Formula & Symmetry & Theory & Alloy formation enthalpy from the P-6m2 parent compounds CoNi and CoPd [meV/atom] \\
\hline
Co2NiPd & Pmm2 & PET-OMat-S (machine-learned potential) & 15.99 \\